Within optB88-vdW, Hf2ZrGa3 (Cmmm) is found to have an average DOS within approximately ±0.2 eV of the Fermi level of 0.667 states/eV per atom.
Mo6B3C (Amm2) (-1% equibiaxial strain in (001)) was studied in OFR2, where its average DOS within approximately ±0.2 eV of the Fermi level equals 0.517 states/eV per atom, its total energy per atom referenced to zero strain equals 2.994 meV atom⁻¹ and its mean in-plane normal stress in the tension-positive convention equals -4.209 GPa.
A15 elemental iron was studied in HSE06, where its average DOS within approximately ±0.2 eV of the Fermi level equals 0.367 states/eV per atom, its spin polarisation in the vicinity of the Fermi level equals -36.18 % and its largest local magnetic moment (spin contribution) equals 3.164 μ_B. In experiments on Fe (γ (fcc), Fm-3m), the ordered moment is 0.7 μB (for Fe, approximate, metastable γ-Fe at low temperature).
Within HISS, Lu3Ni2Au (P4/mmm) is found to have an average DOS within approximately ±0.2 eV of the Fermi level of 0.458 states/eV per atom, a polycrystalline shear modulus in the Voigt-Reuss-Hill approximation of 41.23 GPa, a VRH Young's modulus of 108.5 GPa, a stiffness matrix element C11 of 151.9 GPa, a stiffness matrix element C12 of 68.71 GPa and a stiffness matrix element C13 of 68.18 GPa.
Within OFR2, TaAu3Zn2 (P4/mmm) is found to have an average DOS within approximately ±0.2 eV of the Fermi level of 0.344 states/eV per atom.
MnFeIrSn (Pmmm) was studied in PBEsol, where its average DOS within approximately ±0.2 eV of the Fermi level equals 0.889 states/eV per atom, its average band velocity magnitude at E_F equals 2.330 10⁵ m/s, its spin polarisation in the vicinity of the Fermi level equals -36.00 %, its polycrystalline shear modulus in the Voigt-Reuss-Hill approximation equals 75.04 GPa, its VRH Young's modulus equals 196.4 GPa and its largest local magnetic moment (spin contribution) equals 3.181 μ_B.
SrAgLiGe2 (I-4m2) was studied in AM05, where its average DOS within approximately ±0.2 eV of the Fermi level equals 0.339 states/eV per atom.
Co2NiAl3 (C2/m) (-1.5% equibiaxial strain in (001)) was studied in r2SCAN, where its average DOS within approximately ±0.2 eV of the Fermi level equals 0.396 states/eV per atom, its total energy per atom referenced to zero strain equals 4.701 meV atom⁻¹ and its mean in-plane normal stress in the tension-positive convention equals -4.333 GPa.
Ru3GeSi2 (P4/mmm) was studied in LDA (VWN), where its average DOS within approximately ±0.2 eV of the Fermi level equals 0.154 states/eV per atom.
LuScTe (P4/nmm) was studied in SOGGA, where its average DOS within approximately ±0.2 eV of the Fermi level equals 0.838 states/eV per atom.
Within r2SCAN, CrNi5 (Cmmm) is found to have an average DOS within approximately ±0.2 eV of the Fermi level of 1.034 states/eV per atom, a spin polarisation in the vicinity of the Fermi level of 6.38 % and a largest local magnetic moment (spin contribution) of 2.488 μ_B.
Within SG4, Sr2N2Cl (C2/c) (at the lattice parameters of Ba2N2Cl) is found to have an average DOS within approximately ±0.2 eV of the Fermi level of 0.473 states/eV per atom.